Simulation summary

We ran anisotropic Eliashberg theory in r2SCAN on ScTc₄Zr (space group P6₃mc) and found that its r2SCAN superconducting critical temperature from the anisotropic Eliashberg equations is 14.5 K.